DFT results

Ba2Ir2Ga5 (P4/mmm); r²SCAN; PDOS(E_F) of barium 5d orbitals per eV per atom of Ba: 1.02; PDOS(E_F) of iridium 5d orbitals per eV per atom of Ir: 0.50; PDOS(E_F) of gallium 4s orbitals per eV per atom of Ga: 0.019; PDOS(E_F) of gallium 4p orbitals per eV per atom of Ga: 0.33
Cu₃Ga₄InSr₂ (P-4m2, no. 115); r²SCAN; PDOS(E_F) of strontium 4d orbitals per eV per atom of Sr: 0.46; PDOS(E_F) of copper 3d orbitals per eV per atom of Cu: 0.12; PDOS(E_F) of indium 5s orbitals per eV per atom of In: 0.018; PDOS(E_F) of indium 5p orbitals per eV per atom of In: 0.26; PDOS(E_F) of gallium 4s orbitals per eV per atom of Ga: 0.047; PDOS(E_F) of gallium 4p orbitals per eV per atom of Ga: 0.49